Computed values

Within r²SCAN+D3(BJ), N substituting for O in LuAlB2O6 in R-3 (1 in 24) is found to have a net spin magnetic moment per cell of 1 μ_B and a largest local spin magnetic moment μ_spin of 0.489 μ_B.
Ba2NiAuAs2 in P-6m2 was studied in r2SCAN meta-GGA, where its DOS within ~0.4 eV of EF equals 0.530 states/eV per atom.
RuRhAlSi in F-43m was studied in r2SCAN meta-GGA, where its DOS within ~0.4 eV of EF equals 0.337 states/eV per atom.
Ru at the Ag position (RuAg) in Ag2CO3 in P21/m (1 of 12 replaced) was studied in DFT (PBEsol) (remark: doubtful: differences from other cells or methods may come from unequal k-meshes, smearings or other settings), where its largest local spin magnetic moment μ_spin equals 1.599 μ_B.
Within DFT (PBEsol), Cs2MnSnTe4 (001) in Fddd (19.0-Å-thick slab) is found to have a mean nearest-neighbour distance of 3.013 angstrom, a height difference between the highest and lowest nuclei in the film of 15.85 angstrom and a shortest interatomic contact of 2.717 angstrom.
Within r²SCAN+SOC, Ag at the In position (AgIn) in Ca2Zn2In in P4/mbm (1 of 6 replaced) is found to have a DOS within ~0.4 eV of EF of 0.556 states/eV per atom.
Ti4AlGeN2 in P-6m2 was studied in r2SCAN meta-GGA, where its DOS within ~0.2 eV of EF equals 0.436 states/eV per atom.
Within HSE06 hybrid DFT, a neutral vacancy on the Ge sublattice (VGe) (site 3 of 5) in SnGe3 in C2 (36 atoms per supercell) is found to have a DOS within ~0.4 eV of EF of 0.157 states/eV per atom.
The (110) surface of Zr2Ti2VN5 in I4mm (6.5 Å film) was studied in DFT (PBEsol), where its workfunction equals 2.73 eV.
Ni8Sb in I4/mmm was studied in PBEsol+DMFT, where its largest lasting magnetic moment of any d shell in the paramagnetic regime equals 0.230 μ_B and its largest instantaneous d-shell magnetic moment equals 1.024 μ_B.
Within rev-vdW-DF2, Cu substituting for Pt (next to 1 Ge, 6 Pt and 3 Si) in Pt10GeSi4 in C2/m (5% Cu) is found to have a DOS within ~0.4 eV of EF of 0.266 states/eV per atom.
Within HSE06 hybrid DFT, Li3NbO4 (100) in I4/mmm (4.1-Å-thick slab) is found to have a calculated smallest direct gap of 5.386 eV.
Zr2CoGe (001) in P21/m (13.7-Å-thick slab) was studied in r2SCAN meta-GGA, where its workfunction equals 2.85 eV.
A neutral Hf-on-Sr antisite defect (HfSr) in Sr2HfTiO6 in C2/m (relative to the pure elements, supercell of 30 atoms) was studied in SevenNet-0+D3(BJ) (machine-learned potential), where its E_form equals 2.28 eV.
A neutral W-on-Pd antisite defect (WPd) (site 4 of 5) in WMnPd14 in P4/mmm (relative to the pure elements, supercell of 32 atoms) was studied in r²SCAN+rVV10, where its E_form equals 0.36 eV.
PdAg4Zn5 (101) in P4/mmm (9.1-Å-thick slab) was studied in r2SCAN meta-GGA, where its mean nearest-neighbour distance equals 2.631 angstrom, its height difference between the highest and lowest nuclei in the film equals 8.253 angstrom and its shortest interatomic contact equals 2.502 angstrom.
Within SevenNet-0 (machine-learned potential), Cd at the Ga position (CdGa) (site 2 of 3) in Ba2Au3Ga4Ge in C222 (1 of 12 replaced) is found to have a substitutional energy of 0.14 eV.
Within DFT-LDA, the (100) surface of Co2Cu5 in Immm (3.7 Å film) (remark: doubtful) is found to have a spin polarization P close to the Fermi level of -72.45 %.
Au at the Pt position (AuPt) in SrMg2PtSi in I4mm (1 of 5 replaced) was studied in r2SCAN meta-GGA, where its DOS within ~0.4 eV of EF equals 0.377 states/eV per atom.
Measurements on SmFeO3 (Pnma) find a saturation moment per atom of 0.0082 μB (orthoferrite, in a saturating field, weak ferromagnetic moment of canted antiferromagnet). Within DFT (PBEsol), SmFeO3 in Pnma (remark: doubtful: the cells may differ in a second way, such as a distortion that only some of them made, so their differences needn't come from the stated change) is found to have a net spin moment of 1.65 μB/atom.
Within WC, Pd8Au (100) in I4/mmm (12.4-Å-thick slab) (remark: doubtful) is found to have a DOS within ~0.2 eV of EF of 2.159 states/eV per atom.
A (101) film of Mn3N2 (thickness ~11 Å, Fe replacing the outermost Mn atoms) was studied in HSE06 hybrid DFT (remark: doubtful), where its workfunction equals 4.28 eV.
BaLaSi2 (100) in Cmcm (4.6-Å-thick slab) was studied in r2SCAN meta-GGA (remark: doubtful), where its DOS within ~0.2 eV of EF equals 0.770 states/eV per atom.
The (11-20) surface of MgScPd4Sn2 in R-3m (6.8 Å film) was studied in DFT (PBEsol), where its workfunction equals 4.29 eV.
Within PET-OMat-S (machine-learned potential), ScZrN2 (110) in P4/mmm (4.5-Å-thick slab) is found to have a surface energy σ of 1.26 J/m2.
The (110) surface of B2NP in Pmc21 (5.0 Å film) was studied in SCAN (remark: doubtful: it includes the strain energy of another functional's geometry), where its surface energy σ equals -0.27 J/m2.
Al at the Si position (AlSi) in MgLaRhSi2 in I-4m2 (1 of 10 replaced) was studied in EV93, where its DOS within ~0.4 eV of EF equals 0.559 states/eV per atom.
Within r2SCAN meta-GGA, the (110) surface of La4YGa5 in P4/mmm (10.3 Å film) is found to have a surface energy σ of 0.92 J/m2.
Within DFT (PBEsol), Se at the Te position (SeTe) (site 3 of 6) in a sheet of SnSb3Te6 (1 of 12 replaced) is found to have a DOS within ~0.4 eV of EF of 0.368 states/eV per atom.
Within DFT-LDA, Mo2Ru3Ni in P-6m2 (remark: doubtful: it includes the strain energy of another functional's geometry) is found to have a ΔEf of 0.11 eV per atom.
YNbSi (100) in P4/nmm (7.9-Å-thick slab) was studied in SOGGA (remark: doubtful: it includes the strain energy of another functional's geometry), where its surface energy σ equals 2.02 J/m2.
Within r²SCAN+D3(BJ), As at the Se position (AsSe) (site 4 of 6) in Hf3TiS2Se6 in P3m1 (1 of 18 replaced) is found to have a lattice parameter a of 3.670 angstrom, a length of lattice vector c of 24.03 angstrom, a ⟨dNN⟩ (dopant site, 3-fold coordination) of 2.635 angstrom and a ΔV_atom/V_atom of -1.410 %.